DFT results

Crystal; Case; Method; Remark; Binding-energy offset of the C 1s photoemission line from that of C bonded to one N and 3 H in Hf(NMeEt)4 gas [eV]; C 1s initial-state shift vs. C bonded to 3 H and N in TEMAHf vapor [eV]; Contribution of final-state effects to the C 1s XPS shift relative to carbon bonded to 3 H and N in gaseous tetrakis(ethylmethylamido)hafnium [eV]
amorphous SiO2 with 4.1 OH per nm²; "C atom (bonded to 3 H and N; one of 4 alike) of intact adsorbed Hf(NEtMe)4, coverage 0.69 per nm²"; r²SCAN ΔSCF on r²SCAN+rVV10 geometries; "not checked against measurements; one small patch, and a learned potential made the glass; the surface is metastable, as it has a lower form; at best metastable, as a reacted form is lower"; 0.09; 0.57; -0.48